{"formula": "amorphous InGaZnO4", "case": "O atom (bonded to 1 In, 1 Ga and 2 Zn; to 1 In, 1 Ga and 1 Zn without the defect; 3.62 Å from the defect) at interstitial H (charge +1; as a hydroxyl; nearest metals Ga at 2.4 Å, Zn at 2.6 Å, Ga at 2.6 Å, Ga at 3.1 Å and Zn at 3.1 Å)", "xc": "HSE06 on r²SCAN geometries", "remark": "such values missed their lab check; a learned potential made the glass", "quadrupole coupling C_Q of ¹⁷O [MHz]": -3.31}
{"formula": "anatase TiO2", "sg": "I41/amd", "case": "Si interstitial defect (Si_{i})", "xc": "r²SCAN with HSE06 band edges", "remark": "a lower state may be missing; a further charge may be stable", "highest stable charge [e]": 4, "lowest stable charge [e]": 0.00}
{"formula": "OH-terminated amorphous HfO2 (6.7 OH nm⁻²)", "case": "reaction O-H* + EtI → O-C2H5* + HI (EtI = iodoethane), 1.19 nm² cell, gas at 10 Pa", "xc": "transition-state theory on r²SCAN+rVV10", "remark": "this method missed its lab check on sticking probabilities; one patch of a glass that a learned potential made; the saddle may be that of another motion", "log10 of the net rate per site in s⁻¹, ignoring competing reactions (150 °C)": -3.8, "log10 of the net rate per site in s⁻¹, ignoring competing reactions (250 °C)": -3.1, "log10 of the net rate per site in s⁻¹, ignoring competing reactions (350 °C)": -2.6, "log10 of the net rate per site in s⁻¹, ignoring competing reactions (450 °C)": -2.3}
{"formula": "Cu(111) (clean surface)", "case": "ordered monolayer of the thiol C11H24OS (R-SH → RS* + ½ H2, R = 11-hydroxyundecyl), 5.21 molecules per nm², 2 per cell", "xc": "rev-vdW-DF2", "remark": "this kind of calculation missed its lab check; without the metal adatoms that real thiolates bind; such tilts were far too large", "mean tilt of the tails from the surface normal [degrees]": 25}
{"formula": "gaseous YCl2(OMe)", "case": "name: dichloro(methoxo)yttrium", "xc": "PBE0-D3(BJ)//ωB97X-D3(BJ)", "remark": "not checked against measurements", "vertical ionization energy [eV]": 10.13, "adiabatic ionization energy [eV]": 9.58, "vertical electron affinity [eV]": 1.00, "adiabatic electron affinity [eV]": 1.12, "anion vertical detachment energy [eV]": 1.32}
{"formula": "ZnEt2 adsorbed on bare Cu2O(111)", "case": "coverage 0.81 per nm², reacted: split into ZnC2H5 (on Cu and O) and C2H5O (with O from the surface, unbound), 1 Zn-C bond opened", "xc": "r²SCAN+rVV10", "remark": "not checked against measurements; other products may be lower", "reactive adsorption energy from the gas (negative if exothermic) [eV]": -2.60}
{"formula": "La/Ta co-doped tetragonal ZrO2 (P42/nmc) with 3.12% La and 3.12% Ta on the cation sites", "case": "stress-free, one quasi-random Zr30LaTaO64 cell", "xc": "LDA", "remark": "the same calculation in r2SCAN+rVV10 missed its lab check", "energy relative to the polar Pca21 phase [meV per formula unit]": 7.8}
{"formula": "amorphous Ga-Zn-O with Ga:Zn = 2:1", "case": "Ga atom (bonded to 4 O at 1.81 to 1.91 Å) (the lower in coupling of 2 such), defect-free, quenched sample 2", "xc": "LAK on r²SCAN geometries", "remark": "such values missed their lab check; a learned potential made the glass", "quadrupole coupling C_Q of ⁷¹Ga [MHz]": -18.5}
{"formula": "gas-phase dissociative ionization e⁻ + BH3(PMe3) → BH3⁺ + PMe3 + 2 e⁻", "xc": "CCSD(T)//ωB97X-D3(BJ)", "remark": "not checked against measurements", "thermochemical threshold energy at 0 K [eV]": 13.59}
{"formula": "amorphous SiO2 of ordinary density, built by bond switching", "case": "reaction Si-O + H2O → Si-OH + H-O of one molecule with one Si-O bond, at one 1.6 Å bond picked as typical, with the attacked Si bonded to 4 O, and the leaving O to 2 Si at an angle of 156° to the bond", "xc": "PBE0-D3(BJ) on r²SCAN+rVV10 geometries", "remark": "the same calculation in r2SCAN+rVV10 missed its lab check on reaction energies; the glass is a bond-switching model", "reaction energy (from the free gas and the empty glass, negative if favourable) [eV]": 0.45}
{"formula": "process SiHCl2I(g) + e⁻ → SiCl2I(g) + H⁺(g) + 2e⁻", "xc": "PBE0-D3(BJ)//ωB97X-D3(BJ)", "remark": "not checked against measurements", "thermochemical threshold energy at 0 K [eV]": 17.18}
{"formula": "SiOCN (amorphous, 11 at% H, model formula Si40O40N18C10H14)", "case": "reaction Si-N + H2O → Si-OH + H-N of one molecule with one Si-N bond, at one 1.73 Å bond picked for a low transition state, with the attacked Si bonded to 2 O, 1 N and 1 C, and the leaving N to 3 Si at angles of 107° and 135° to the bond, in the product", "xc": "r²SCAN+rVV10", "remark": "the glass is a bond-switching model; the attacked bond doesn't fully break", "Bader charge of the attacked Si [e]": 3.11, "Bader charge of the leaving N [e]": -1.99, "Bader charge of the molecule's O [e]": -1.40, "Bader charge of the transferred H [e]": 0.45}
{"formula": "NbH on Si-terminated NbSi2(10-12)", "xc": "rev-vdW-DF2", "remark": "the surface itself rearranges", "net Bader charge on the adsorbate [e]": 0.17, "work function change on adsorption (one adsorbate per 1.53 nm²) [eV]": -0.32, "highest harmonic wavenumber of the adsorbate [cm-1]": 1196}
{"formula": "Si", "case": "C interstitial defect next to a H interstitial defect (C_{i}–H_{i}), net spin 0 μB at charge +1 and 1 μB at charge 0", "xc": "r²SCAN", "remark": "such values missed their lab check", "relaxation energy (charge +1, from the geometry of charge 0) [eV]": 0.17, "Huang Rhys factor (charge +1, from the geometry of charge 0)": 8.2, "effective phonon energy (charge +1, along the +1/0 configuration coordinate) [meV]": 20, "relaxation energy (charge 0, from the geometry of charge +1) [eV]": 0.08, "Huang Rhys factor (charge 0, from the geometry of charge +1)": 3.9, "effective phonon energy (charge 0, along the +1/0 configuration coordinate) [meV]": 20}
{"formula": "TaN", "sg": "P-6m2", "case": "WC-type structure, in compression along [2-1-10], other stresses relaxed", "xc": "r²SCAN", "remark": "past the first instability in r2SCAN", "distance between the Ta-N neighbours that the load stretches most (at 22% compressive strain) [Å]": 2.287, "distance between the Ta-N neighbours that the load stretches most (at 22.8% compressive strain) [Å]": 2.292, "distance between the Ta-N neighbours that the load stretches most (at 23.4% compressive strain) [Å]": 2.284, "distance between the Ta-N neighbours that the load stretches most (at 24% compressive strain) [Å]": 2.277, "distance between the Ta-N neighbours that the load stretches most (at 26% compressive strain) [Å]": 2.317}
{"formula": "clean tungsten (110) versus OH-terminated amorphous SiO2 (4.1 OH/nm²)", "case": "initial uptake of WCl5 after the inhibitor (dimethylamino)trimethylsilane (100 Pa; a layer with a one-molecule gap in each cell wherever it stays), precursor at 10 Pa", "xc": "transition-state theory on r²SCAN+rVV10 (no better than guessing on published processes)", "remark": "this method missed its lab check on sticking probabilities; first steps on ideal surfaces, not a film's selectivity; one patch of a glass that a learned potential made; the slab has a lower form; this approach missed its lab check on selectivity; uptake on W(110) may be too high", "log10 of the uptake rate on W(110) over that on SiO2 (250 °C)": 2.9}